Simulation summary

Sc2Ni3Ge5 [Cmc21]
functional: r²SCAN
Fermi-level DOS projected onto Sc 3d orbitals (per eV per Sc atom): 0.47
Fermi-level DOS projected onto Ni 3d orbitals (per eV per Ni atom): 0.34
Fermi-level DOS projected onto Ge 4s orbitals (per eV per Ge atom): 0.070
Fermi-level DOS projected onto Ge 4p orbitals (per eV per Ge atom): 0.18